Computed values

When decohesion between adjacent (001) planes in BaTiO3 [P4mm] (tetragonal perovskite structure, with a stepped cut in a cell of 7.94 × 7.94 Å) is calculated with r²SCAN (remark: not checked against measurements; in r2SCAN the structure is unstable, or nearly so, even before it's strained; may depend on the slab's thickness), the work of cleavage into two relaxed surfaces with the energetically most favourable structure found at the r2SCAN level is 2.14 J m-2. When the O atom (of those within 4 Å) whose 1s level changes most at an O vacancy (charge +2) in a-In-Ga-O (cation ratio In:Ga = 1:2) is calculated with r²SCAN with a full core hole (remark: such values missed their lab check; a learned potential made the glass; some sites include a lasting rearrangement of the glass), the O K-edge XAS onset energy averaged over 37 sites (at a cross section of 0.25 Mb, broadened by 1 eV, aligned to the experimental ZnO peak) is 532.25 eV, the minimum O K-edge absorption onset over 37 sites (cross-section threshold 0.25 Mb, 1 eV broadening, calibrated to the measured ZnO peak) is 530.62 eV, the max E_onset of the O K edge (37 sites, σ_abs = 0.25 Mb, broadening 1 eV, aligned to exp. ZnO peak) is 533.22 eV, the standard deviation (1σ) of the O K-edge absorption onset over 37 sites is 0.59 eV, the mean O K-edge absorption onset over the 8 sites bonded to 3 Ga (cross-section threshold 0.25 Mb, 1 eV broadening, calibrated to the measured ZnO peak) is 532.83 eV and the O K-edge XANES onset at 0.25 Mb (mean of the 5 sites with 2 In and 1 Ga nearest neighbours, broadened by 1 eV, energy scale aligned to the measured ZnO peak) is 531.28 eV. We ran r²SCAN+rVV10//rev-vdW-DF2 on the reaction BI3* → BI2* + I* on Mo(321) (remark: the same calculation in rev-vdW-DF2 missed its lab check; an adsorbate has partly split; the saddle is mainly another motion than the bond's breaking; a reactant or product has no intact minimum; further bonds break past the saddle) and found that its E_a from the adsorbed reactant is 0.23 eV. We ran RPBE on r²SCAN geometries on dissolved Zn in RhAl [Pm-3m] (rich limits set by the pure elements or spontaneous vacancies, ignoring other compounds) (remark: the same calculation in r2SCAN missed its lab check) and found that its Q (V_Al mechanism, equilibrium, Rh-rich, from the most stable site) is 1.98 eV and its Q (V_Al mechanism, equilibrium, Al-rich, from the most stable site) is 3.57 eV. When SiMe3(NHSiMe3) adsorbed on Si0.5Ge0.5(100)-(2×1), with one Cl on each dimer atom (coverage 0.82 per nm², intact) is calculated with ωB97M-V//r²SCAN+rVV10 (remark: not checked against measurements; one random arrangement of the alloy), the E_ads (negative for stable adsorption) is -0.55 eV. When the Ruddlesden–Popper (RP) compound Sr4Hf3O10 (coherently strained (001) film, biaxial ε_∥ = +2%, P21/c symmetry) is calculated with PBEsol (remark: not checked against measurements; the Ruddlesden-Popper cell can't hold tilts that may lower it), the total-energy difference (strained minus stress-free cell) is 156.8 meV per formula unit and the mean biaxial stress (negative if compressive) is 5.2 GPa. When a near-interface Si dangling bond (three N neighbours) with an extra S, SiO2 on Si3N4 (6.8 Å into the a-Si3N4 from interface 1) is calculated with HSE06 (remark: one site in one model; the passivant doesn't stay bonded at the defect; the defect moves or rebonds away from this site; its rebonding leaves an atom further out short of a bond), the total spin magnetisation in charge state +4 is 1 μB, the shortest interatomic distance from the S atom to a bonded neighbour, N, charge state +4 is 1.639 Å, the net atomic charge on the S atom from IAO population analysis, charge state +4 is 0.91 e and the maximum on-site spin moment from Hirshfeld partitioning, on S, charge state +4 is 0.50 μB. When diffusion of the interstitial F in bulk C11b WSi2 is calculated with r²SCAN (remark: not checked against measurements), the migration energy is 0.32 eV. When substitutional Ge on the Si site adjacent to substitutional B on the C site (GeSi–BC) in 4H-SiC (4H polytype, charge 0, spin 1/2, on the hexagonal site of Si and the quasi-cubic site of C, about C1 symmetry, nucleus: C with 3 Si at 1.88 to 1.89 Å and 1 Ge at 1.99 Å, 3.16 Å from the atom with the most spin) is calculated with HSE06, the A_iso(¹³C) is 14.8 MHz, the b(¹³C) (where A∥ = a + 2b) is 12.4 MHz, the net unpaired spin inside the atomic Voronoi polyhedron is 0.115 electrons, the s contribution to the site's PAW-sphere spin magnetisation is 0.004 electrons and the p-projected spin magnetization within the atom's PAW sphere is 0.068 electrons. We ran HSE06//r²SCAN+rVV10 on the reaction 1/2 Cl2(g) → Cl(surface) on initially clean AlN(10-10) after adsorption of 8.6 Cl atoms per nm² (simulation cell with a 0.93 nm² cross-section parallel to the surface) (remark: not checked against measurements; a rebuilt layer, which a real surface needn't reach) and found that its mean reaction energy between zero coverage and this coverage is -1.71 eV and its ΔE_r averaged over the coverage interval starting at 6.5 nm⁻² and ending at this coverage is -0.49 eV. When the gas-phase dissociative ionization e⁻ + Zr(NH2)3(NMe2) → Zr(NH2)3 + NMe2⁺ (rearranged) + 2 e⁻ is calculated with B2GP-PLYP-D3(BJ)//ωB97X-D3(BJ) (remark: not checked against measurements), the thermochemical reaction threshold ΔE(0 K) is 9.56 eV. We ran r²SCAN on an added O atom (bonded to 3 W at 1.99 to 2.13 Å; 1.2 Å outside the electrode's outer plane) at interstitial O (1.2 Å outside the electrode's outer plane) in a stack of amorphous SiO2 capacitor with W(110) electrodes and 1.8 excess O atoms per nm² (remark: one small model of the interface; the stack has a lower, rebuilt form) and found that its Bader charge on O in the ground state is -1.17 e.